DFT-HSE06 run on GaN, (Fe_Ga–Ca_Ga) defect complex, charge +1, spin 5/2, about Cs symmetry, nucleus: Ga with 4 N at 1.93 to 1.96 Å, 3.21 Å from the atom with the most spin, mean of 2 alike (remark: the ground state is unsure) finished: ⁶⁹Ga nuclear quadrupole coupling eQV_zz/h = 8.06 MHz, electric field gradient asymmetry parameter = 0.55, net spin within the atom's Voronoi cell = 0.012 electrons, s-orbital spin population in the atom's PAW sphere = 0.002 electrons, local p-channel spin population (PAW-sphere projection) = 0.007 electrons, d contribution to the site's PAW-sphere spin magnetisation = 0.004 electrons